| Crystal | Space group | System | Functional | Remark | Lowest resonant phonon-scattering frequency (sharp or broad, from the scattering phase shifts) [THz] |
|---|---|---|---|---|---|
| diamond cubic Si | - | point defect Co_Si, electrically neutral, paramagnetic with 1 unpaired e⁻ | r2SCAN + T-matrix | not checked against measurements; leaves out scattering by the defect's spin or reorientation; rough, as its electronic state depends on the k-points | 1.7 |
| 4H-SiC | - | point defect Re_Si, 4H, Si(h) site, charge state +1, 2 unpaired electrons | r2SCAN + T-matrix | not checked against measurements; the defect's scattering is probably a little low; a charged defect's resonance can depend on the cell's size; leaves out scattering by the defect's spin or reorientation | 3.8 |
| β-Si3N4 | No. 176 | vacancy on the N sublattice, N 2c site on the threefold axis, +1 charge state | HSE06 (partly with r2SCAN force constants) + T-matrix | not checked against measurements; the defect's scattering is probably a little low; a charged defect's resonance can depend on the cell's size; this method makes the pure crystal's conductivity far too high; a lower structure may have been missed; this charge state may not be the stable one | 4.4 |
| diamond (C) | - | point defect Sr_C, charge state -1, 1 unpaired electron | r2SCAN + T-matrix | not checked against measurements; leaves out scattering by the defect's spin or reorientation; its structure depends on the supercell's size | 3.7 |
| rhombohedral ZnInGaO4 | No. 160 | point defect Sb_Ga, ordered structure, +2 charge state | PBEsol (partly with r2SCAN force constants) + T-matrix | not checked against measurements; the defect's scattering is probably a little low; a charged defect's resonance can depend on the cell's size; the real, disordered material conducts heat much less well | 3.9 |
| β-Ga2O3 | - | point defect S_O, O site of threefold coordination bonded to two octahedrally coordinated Ga, +2 charge state, S displaced off the lattice site | r2SCAN + T-matrix | not checked against measurements; the defect's scattering is probably a little low; a charged defect's resonance can depend on the cell's size | 2.7 |
| wurtzite AlN | No. 186 | point defect Ni_i, charge state +2, 2 unpaired electrons | r2SCAN + T-matrix | not checked against measurements; the defect's scattering is probably a little low; a charged defect's resonance can depend on the cell's size; leaves out scattering by the defect's spin or reorientation | 5.4 |
| cubic In2O3 | - | point defect Be_In, In site with C2 symmetry, charge state -1, Be relaxed off-site | PBEsol (partly with r2SCAN force constants) + T-matrix | not checked against measurements; the defect's scattering is probably a little low; a charged defect's resonance can depend on the cell's size | 4.6 |
| rutile SnO2 | P42/mnm | Ca on Sn's site, charge -2 | r2SCAN + T-matrix | not checked against measurements; the defect's scattering is probably a little low; a charged defect's resonance can depend on the cell's size | 6.3 |
| wurtzite GaN | No. 186 | point defect B_Ga, uncharged | r2SCAN + T-matrix | not checked against measurements | 7.6 |
| wurtzite ZnO | P63mc | interstitial N, charge +1, 2 unpaired electrons | HSE06 (partly with r2SCAN force constants) + T-matrix | not checked against measurements; the defect's scattering is probably a little low; a charged defect's resonance can depend on the cell's size; leaves out scattering by the defect's spin or reorientation; from a small supercell, whose images affect the defect strongly | 2.6 |
| AlSb | F-43m | interstitial H, charge -1 | PBEsol (partly with r2SCAN force constants) + T-matrix | not checked against measurements; the defect's scattering is probably a little low; a charged defect's resonance can depend on the cell's size | 1.6 |